Si diffusion along the Σ13 (431)[-111] symmetric tilt grain boundary in bcc W was studied in DFT-PBEsol (remark: the same calculation in r2SCAN missed its lab check), where its Si_W–V_W pair migration barrier along [-111] equals 1.74 eV, its Si_W–V_W pair migration barrier along [2-57] equals 2.10 eV, its diffusion barrier of the Si interstitial or interstitialcy along [-111] equals 0.87 eV and its diffusion barrier of the Si interstitial or interstitialcy along [2-57] equals 3.41 eV.